{"compound": "CH3* on Al/Sc-terminated Al3Sc(111)", "method": "detailed balance with unit sticking on optB88-vdW//rev-vdW-DF2", "remark": "the same calculation in rev-vdW-DF2 missed its lab check on binding energies", "log10 of the rate constant for desorption in s⁻¹ at 200 °C": -5.4, "log10 of the rate constant for desorption in s⁻¹ at 300 °C": -1.6, "log10 of the rate constant for desorption in s⁻¹ at 400 °C": 1.0}
{"compound": "aqueous cleavage of the Si-Si bond of Si(BH3⁻)(SiH3)(OH)-SiH3 (a cluster model of silicon with boron) by F⁻", "system": "1 M etchant, +3 explicit H2O, direct reaction, no adduct formed", "method": "r²SCAN-D4/SMD//B3LYP-D4", "remark": "this method missed its lab check; continuum solvation is poor at so high a charge", "Gibbs free energy of activation ΔG‡ at 25 °C for the greatest climb from the reactants or any previously reached minimum [kJ mol⁻¹]": 86.7, "common logarithm of the transition-state theory (TST) rate per bond per second in 1 molar etchant at 25 °C": -2.4}
{"compound": "germanium (space group Fd-3m) substitutionally doped with bismuth to 6.8×10²⁰ atoms/cm³ (1.56 atomic percent)", "system": "periodic dopants in the neutral charge state, undoped r2SCAN lattice vectors, spin-orbit effects omitted, bottom of the conduction band taken at L", "method": "TASK on r²SCAN geometries", "remark": "not checked against measurements; the sampled k-points may miss some valleys", "Fermi energy measured from the bottom of the conduction band [eV]": 0.406}
{"compound": "V_N at a (21-30) 180° domain wall in wurtzite AlN", "system": "IDB*-type boundary kinked every 2½ cells, advancing by displacement of its kinks, defect in the +1 charge state, 123 Å² of wall per defect", "method": "HSE06 on r²SCAN+rVV10 geometries", "remark": "not checked against measurements; uncorrected for its images' field, which can attract the wall", "Ea for the wall step through the defect, easier direction [eV]": 0.889, "migration barrier for the domain-wall step through the defect, harder direction [eV]": 0.892, "ΔE_barrier for the DW to pass the defect, overall, easier direction [eV]": 1.719, "overall energy barrier for the domain wall to pass the defect, harder direction [eV]": 1.719}
{"compound": "amorphous In-Ga-Zn oxide (In:Ga:Zn = 10:1:1)", "system": "O atom (neighbours Ga at 1.93 Å (which has 5 O), In at 2.09 Å (5 O), In at 2.13 Å (4 O), In at 2.50 Å (7 O)), defect-free, quenched sample 3", "method": "LAK ΔSCF on r²SCAN geometries", "remark": "not checked against measurements; a learned potential made the glass", "O 1s core-level binding energy shift relative to the O average in the defect-free film [eV]": 0.17}
{"compound": "CpH on Pt(111)", "method": "rev-vdW-DF2", "remark": "this method missed its lab check on binding energies", "ΔG of adsorption at 200 °C and a pressure of 10 Pa, harmonic adsorbate model [eV]": -0.92, "ΔG of adsorption at 300 °C and a pressure of 10 Pa, harmonic adsorbate model [eV]": -0.63, "ΔG of adsorption at 400 °C and a pressure of 10 Pa, harmonic adsorbate model [eV]": -0.34}
{"compound": "heavily antimony-doped β-Ga2O3 (C2/m) with dopants occupying 4.17% of the gallium sites (1.6×10²¹ atoms/cm³)", "system": "periodic array of neutral dopants, site beside 6 O, at the undoped r2SCAN lattice, site symmetry m", "method": "r2SCAN", "remark": "not checked against measurements; another form is close in energy, and other methods may prefer it", "⟨dNN⟩ around Sb [Å]": 2.214, "shortest nearest-neighbour bond length at the antimony atom [Å]": 2.166, "longest Sb nearest-neighbor bond length [Å]": 2.281, "displacement of the Sb atom from its ideal lattice site [Å]": 0.16, "mean NN distance dNN of the replaced atom (undoped host) [Å]": 1.998, "⟨Δa/a⟩ expected on full cell relaxation [%]": 0.741}
{"compound": "the aqueous equilibrium [In(H2O)6]³⁺ + C6H6NO6³⁻ ⇌ [In(C6H6NO6)(H2O)3] + 3 H2O", "system": "ligand, in any protonation state: nitrilotriacetate", "method": "r²SCAN-D4/SMD//B3LYP-D4 with 12 explicit outer waters", "remark": "the same calculation in ωB97M-V/SMD missed its lab check; the method's mean absolute error on like measurements is 1.9 log units", "log10 of the complex formation constant at 25 °C": 23.7}
{"compound": "substitutional N on the O site in amorphous In-Ga-O (In:Ga = 3:1)", "system": "O site, original bond lengths 1.85 Å (Ga) and 2.17, 2.31, 2.32 Å (In), Fermi energy at the CBM, relative to ½N2 and ½O2", "method": "HISS", "remark": "a learned potential made the glass; not checked against measurements, and a related check on crystals missed; a single hole may be bound too weakly; one site in one model; includes a lasting rearrangement of the glass", "energy required to form the defect in charge state 0 [eV]": 4.51}
{"compound": "Si3N4(0001) (β phase, NH2: 6.0 nm⁻², NH: 6.0 nm⁻²)", "system": "N atom (in C6H23HfN6Ti; bonded to H, Ti and Hf; donating an H bond to N) of the adsorbed product of the step Hf-N-H* + Ti(NMe2)4 → Hf-N-Ti(NMe2)3* + HNMe2 (earlier: HfCl4 binds at N-H and loses Cl as HCl, then NH3 replaces the grafted group's Cl with NH2, releasing HCl (three times)), areal coverage of 0.67 per square nanometer", "method": "PBEsol ΔSCF on r²SCAN+rVV10 geometries", "remark": "its lab check passed, but had no case like this; the product may have lower forms", "N 1s XPS peak position on a binding-energy scale zeroed at the adsorbate-free surface's vacuum level and calibrated with one measured line [eV]": 399.51, "N 1s relative binding energy (substrate line set to zero) [eV]": -1.05}
{"compound": "gas-phase dissociative ionization e⁻ + SiMe(OH)3 → SiMe(OH)2⁺ + OH + 2 e⁻", "method": "CCSD(T)//ωB97X-D3(BJ)", "remark": "not checked against measurements", "Eth (thermochemical, 0 K) [eV]": 12.19}
{"compound": "gas-phase dissociation Sn(tBu)(NMe2)3⁻ → Sn(tBu)(NMe2)2⁻ + NMe2", "method": "ωB97M-V//ωB97X-D3(BJ)", "remark": "not checked against measurements", "dissociation energy at 0 K [eV]": 0.54}
{"compound": "surface reaction CH3OH_ads → CH3_ads + OH_ads on Mo(110) with a Br precoverage of 6.2 × 10¹⁴ atoms/cm²", "system": "surface cell area 1.12 nm²", "method": "harmonic transition-state theory on RPBE//rev-vdW-DF2", "remark": "a structure isn't fully relaxed", "log10 of the forward rate constant in s⁻¹ at 200 °C": -1.6, "log10 of the forward rate constant in s⁻¹ at 300 °C": 1.1, "log10 of the forward rate constant in s⁻¹ at 400 °C": 3.0, "log10 of the reverse rate coefficient in s⁻¹ per surface site at 300 °C, for unit coverages of the reacting species": -9.0, "common logarithm of the reaction probability per surface collision from the gas phase at 300 °C, layer blocking not included": -15.8}
{"compound": "Zr2NiP", "space_group": "P21/m", "system": "r2SCAN structure, axes b < a < c", "method": "PBEsol + Boltzmann transport with a constant mean free path", "remark": "not checked against measurements", "[ρ(B) − ρ(0)]/ρ(0) (orbital, B ⊥ J, mean of three axes, Bλ = 100 T nm) [%]": 1.4, "[ρ(B) − ρ(0)]/ρ(0) (orbital, B ⊥ J, mean of three axes, Bλ = 1000 T nm) [%]": 37, "longitudinal Lorentz-force magnetoresistance Δρ/ρ0 (three-axis mean, B × mean free path = 100 T nm) [%]": 0.68, "longitudinal Lorentz-force magnetoresistance Δρ/ρ0 (three-axis mean, B × mean free path = 1000 T nm) [%]": 15}
{"compound": "amorphous ternary oxide containing indium and zinc in a mole ratio of 1 to 3", "system": "O atom (of a hydroxyl; neighbours Zn at 1.96 Å (which has 4 O), Zn at 2.10 Å (5 O), Zn at 2.13 Å (4 O); H at 0.981 Å; 0.98 Å from the defect) at interstitial H (charge +1; as a hydroxyl; nearest metals Zn at 2.5 Å, Zn at 2.5 Å, Zn at 2.6 Å, Zn at 2.6 Å and Zn at 2.6 Å)", "method": "r²SCAN ΔSCF", "remark": "a learned potential made the glass; includes a lasting rearrangement of the glass; without the cell's charged background, about 0.2 eV higher per unit of positive charge", "O 1s core-level binding energy shift relative to the O average in the defect-free film [eV]": 1.50}
{"compound": "SiH3OCH(CH2N(CH3)2)(CH3)(ads) on Cu(111)", "method": "detailed balance with unit sticking on rev-vdW-DF2", "remark": "this method missed its lab check on binding energies; some starts fell apart, so it may be short-lived", "log10 of the rate constant for desorption in s⁻¹ at 200 °C": 10.3, "log10 of the rate constant for desorption in s⁻¹ at 300 °C": 11.3, "log10 of the rate constant for desorption in s⁻¹ at 400 °C": 12.0}
{"compound": "CH3CH(ads) → CH3C(ads) + H(ads) on hexagonal MoSi2(10-11) (Si termination)", "method": "harmonic transition-state theory on optB88-vdW//rev-vdW-DF2", "remark": "the same calculation in rev-vdW-DF2 missed its lab check on barriers", "log10 of the forward rate constant in s⁻¹ at 200 °C": 5.2, "log10 of the forward rate constant in s⁻¹ at 300 °C": 6.6, "log10 of the forward rate constant in s⁻¹ at 400 °C": 7.6, "log10 of the reverse rate coefficient in s⁻¹ per surface site at 300 °C, for unit coverages of the reacting species": 7.8}
{"compound": "vapor-phase elimination of atomic Cl from WF2Cl to give WF2", "method": "ωB97M-V//ωB97X-D3(BJ)", "remark": "not checked against measurements; a ground state's spin is unsure", "energy required to break the bond at T = 0 K [eV]": 3.82}
{"compound": "hafnon (HfSiO4)", "system": "Zn-on-Hf substitution, ground-state configuration in each charge state", "method": "r2SCAN", "remark": "not checked against measurements", "lowest eigenvalue of the elastic dipole tensor in charge state 0 (positive for lattice expansion) [eV]": -3.4, "P2 (q = 0), elastic dipole tensor eigenvalue with P1 ≤ P2 ≤ P3 (positive for expansion) [eV]": 4.9, "P1 in the 0 charge state (elastic dipole principal values ordered P1 ≥ P2 ≥ P3, positive for dilatation of the crystal) [eV]": 10.4}
{"compound": "the gas-phase reaction InH2(nPr) → InH2 + nPr", "method": "ωB97M-V//PBE0-D3(BJ)", "remark": "not checked against measurements", "BDE_298 [kJ mol⁻¹]": 253.4, "Gibbs free energy of reaction at 298 K and 1 bar [kJ mol⁻¹]": 204, "Gibbs free energy of reaction at 500 K and 1 bar [kJ mol⁻¹]": 170, "Gibbs free energy of reaction at 700 K and 1 bar [kJ mol⁻¹]": 137}
{"compound": "NH2/OH/NH-terminated a-Si2N2O (1.7, 3.4 and 3.4 groups/nm², respectively)", "system": "etch step (*NH)(*O)SiF2 + HF(g) + H2O(g) → (*O)SiF3···*NH2 + H2O(g) (HF adding across the Si-N back bond, with H2O as the proton's relay; once the site has reacted with 1 HF), 1.18 nm² cell, at the silicon atom that initially has bonds of 1.58 and 1.60 Å to fluorine, 1.62 Å to oxygen and 1.68 Å to nitrogen", "method": "transition-state theory on r²SCAN+rVV10", "remark": "this method missed its lab check on barriers; a lower path may exist; its edge-sharing tetrahedra may be unusually reactive; one patch of a glass that a learned potential made; one site of one small amorphous model; the surface is metastable, as it has a lower form", "decadic logarithm of the barrier-crossing rate constant in s⁻¹ from the adsorbed state at 25 °C": -8.8, "decadic logarithm of the barrier-crossing rate constant in s⁻¹ from the adsorbed state at 250 °C": 0.0, "decadic logarithm of the barrier-crossing rate constant in s⁻¹ from the adsorbed state at 600 °C": 4.6}
{"compound": "InGaZnO4 (amorphous, low density, 5.24 g/cm³)", "system": "O atom (neighbours Ga at 1.93 Å (which has 4 O), In at 2.10 Å (5 O), Zn at 2.23 Å (4 O), In at 2.28 Å (5 O)), defect-free, melt-quenched sample 4, broadened by 1 eV, energy scale aligned to the experimental peak of ZnO", "method": "r²SCAN with a full core hole", "remark": "not checked against measurements; a learned potential made the glass", "O K-edge XAS peak cross-section (1st of 4 peaks) [Mb]": 1.23, "O K-edge XANES peak height (absolute cross section, 2nd of 4 peaks) [Mb]": 0.75, "maximum cross-section of the 3rd of 4 peaks in the O K-edge absorption spectrum [Mb]": 0.57, "O K-edge XAS peak cross-section (peak 4 of 4) [Mb]": 0.53}
{"compound": "gas-phase reaction ZrCl(NMe2)3 → ZrCl(NMe2)2 + NMe2", "method": "r²SCAN-D4//PBE0-D3(BJ)", "remark": "not checked against measurements", "BDE_298 [kJ mol⁻¹]": 352.9}
{"compound": "amorphous oxide with a metal composition of In:Ga:Zn = 3:2:1", "system": "O atom (bonded to 2 In and 1 Ga; 3.62 Å from the defect) at interstitial H (charge +1; as a hydroxyl; nearest metals In at 2.5 Å, In at 2.7 Å, In at 2.7 Å, In at 2.9 Å and Ga at 2.9 Å)", "method": "LAK on r²SCAN geometries", "remark": "such values missed their lab check; a learned potential made the glass", "¹⁷O QCC (C_Q) [MHz]": 3.14}
{"compound": "reaction Co(tmeda)Cl* → Co(tmeda)* + Cl* on Si-terminated CoSi2(111)", "system": "tmeda: tetramethylethylenediamine", "method": "rev-vdW-DF2", "remark": "this method puts whole depositions too far uphill", "reaction energy E_rxn, non-interacting separate adsorbates [eV]": -0.38}
{"compound": "tetragonal P42/nmc ZrO2 with Y and Ta substituting 3.12% and 3.12% of the cations, respectively", "system": "zero stress, one Zr30YTaO64 special quasirandom structure (SQS)", "method": "HSE06", "remark": "not checked against measurements", "calculated E_gap (counting any defect levels) [eV]": 5.63}
{"compound": "clean TiN(100) surface", "system": "surface Ti atom (bonded to 5 N, and to Cl of the adsorbate; 0.1 Å below the adsorbate-free surface's top heavy atom; one of 2 alike) beside reacted SiH2Cl2 (split into ClH2Si (on Ti) and Cl (on Ti)), areal coverage of 0.86 per square nanometer", "method": "RPBE ΔSCF on r²SCAN+rVV10 geometries", "remark": "its lab check passed, but had no case like this; other products may be lower", "Ti 2p3/2 relative binding energy (substrate line set to zero) [eV]": 0.20}
{"compound": "CH2NC(CH3)NCH2 adsorption on Ni-terminated δ-Ni2Si(100), axes ordered b < a < c", "method": "rev-vdW-DF2", "total net Bader charge summed over the adsorbate atoms [e]": -0.90, "ΔΦ_ads at an area of 1.05 nm² per adsorbate [eV]": -0.80, "highest-frequency harmonic mode of the adsorbate [cm^-1]": 3052}
{"compound": "2×1-reconstructed Ge(100) with both atoms of each dimer terminated by one H apiece", "system": "reaction Ge-H* + Ge2H6 → Ge-GeH3* + GeH4, A = 1.28 nm², P = 10 Pa", "method": "transition-state theory on rev-vdW-DF2//r²SCAN+rVV10", "remark": "this method missed its lab check on sticking probabilities; a lower path may exist; with estimated vibrations", "log10 of the surface reaction rate constant relative to the adsorbed state, k in s⁻¹, T = 250 °C": -5.1}
{"compound": "amorphous oxide with a metal composition of In:Ga:Zn = 5:1:3", "system": "O atom (bonded to 4 In; 3.05 Å from the defect) at an O vacancy holding one H (charge +1; as H on metal; the missing O was bonded to 3 In and 1 Zn; nearest metals In at 2.0 Å, In at 2.4 Å, In at 2.5 Å, Zn at 2.9 Å and In at 3.4 Å)", "method": "r2SCAN", "remark": "not checked against measurements; a learned potential made the glass; the structure isn't a minimum in HSE06; without the cell's charged background, about 0.2 eV higher per unit of positive charge; with the core hole its sign may differ", "O 1s binding energy shift without final-state effects, relative to the O average in the defect-free film [eV]": 0.01, "initial-state O 1s core-level binding energy shift relative to the same atom in the defect-free structure [eV]": -0.05}
{"compound": "hydroxylated ZrO2(-111) in the monoclinic phase, with 4.5 bridging OH/nm²", "system": "MoO2Cl2 adsorbed on a full inhibitor layer of ethanol (bound by EtOH + OH* → C2H5O* + H2O; 4.5 per nm²), less one molecule per cell,, 1.33 nm² supercell", "method": "rev-vdW-DF2//r²SCAN+rVV10", "remark": "not checked against measurements; includes a rearrangement of the surface", "ΔE_ads for the molecularly adsorbed state (negative = stable) [eV]": -1.69}
{"compound": "gaseous Sn(dmamp)", "system": "name: (1-dimethylamino-2-methyl-2-propoxo)tin", "method": "binary-encounter-Bethe (BEB) theory on Hartree-Fock orbitals with an ωB97M-V threshold", "remark": "not checked against measurements", "σ_ion (total, electron impact, 50 eV) [Å²]": 22.1, "σ_ion (total, electron impact, 70 eV) [Å²]": 23.2, "σ_ion (total, electron impact, 100 eV) [Å²]": 22.4, "σ_ion (total, electron impact, 200 eV) [Å²]": 17.7, "σ_ion (total, electron impact, 500 eV) [Å²]": 10.3, "σ_ion (total, electron impact, 1000 eV) [Å²]": 6.25}